We ran SG4 on ordered Mg0.2Cd0.8Te in No. 160 and found that its hole mass (harmonic mean over directions) is 0.205 m_e.